| compound | system | method | remark | ¹⁷O quadrupole coupling C_Q (eQV_zz/h) [MHz] |
|---|---|---|---|---|
| InGaZnO4 (amorphous, quench rate = 3 K/ps) | O atom (bonded to 1 In and 3 Zn at 1.91 to 2.16 Å), defect-free, quenched sample 4 | LAK on r2SCAN geometries | such values missed their lab check; a learned potential made the glass | 1.57 |